PbTi₃P₈O₂₈ in R3 by r2SCAN+U+rVV10 → formation enthalpy -2.52 eV/atom
LuRb₃F₆ in Ia3̄ by r2SCAN+rVV10 → D_calc 4.19 g cm⁻³, cohesive energy per atom 4.77 eV/atom
HgCd2F6 in P-6 by DD-RSH-CAM with spin-orbit coupling → theoretical lowest direct band-to-band transition energy minus band gap in DD-RSH-CAM 0.28 eV
In4GaAl3P8 in P1 by r2SCAN+rVV10 → theoretical E_g 1.93 eV
TbGeSe₃ in R3̄ by r2SCAN+D4 → exfoliation energy 13.3 meV/Å^2, E_exf (no vdW term) 3.9 meV/Å^2
lithium amide in P4̄2₁m by vdW-DF3-opt2 → exfoliation energy 19.1 meV/Å^2
AlNiSc in Pnma, (1 0 1) facet, NSP calculation by r2SCAN → surface formation energy 1.59 J/m²
SnSi₉ in P2/c, (1 0 1̄) facet by r2SCAN → surface formation energy 1.38 J/m²